| compound | symmetry | case | method | remark | surface energy per unit area [J m⁻²] |
|---|---|---|---|---|---|
| (100) monoclinic Sr₄CuCoN₄ surface | C2/m, #12 | 6.2 Å film | PBEsol | - | 0.7 |
| TiMo | Cmmm | (100) surface, 4.7 Å film | PET-MAD-S 1.6 (machine-learned potential) | - | 2.7 |
| (001) tetragonal WNbSi₄ surface | I4₁/amd, #141 | 16.0 Å film | PBEsol | - | 2.4 |
| (110) tetragonal ordered Sc₀.₅In₀.₅N surface | P4/mmm, #123 | 9.1 Å film | r2SCAN | doubtful: it includes the strain energy of another functional's geometry | 1.1 |
| (112̄0) rhombohedral ordered Ga₀.₅Al₀.₅Sb surface | R3m, #160 | 8.8 Å film | MACE-MPA-0+D3(BJ) (machine-learned potential) | - | 0.7 |
| (0001) rhombohedral BaPb₃ surface | R3̄m, #166 | 5.7 Å film | PBE | doubtful: it includes the strain energy of another functional's geometry | 0.3 |
| (101̄0) AlN surface | - | 10.8 Å film | PBEsol | doubtful: it includes the strain energy of another functional's geometry | 2.3 |
| K3Sb | P63/mmc | (0001) surface, 5.3 Å film | LDA | doubtful: it includes the strain energy of another functional's geometry | 0.2 |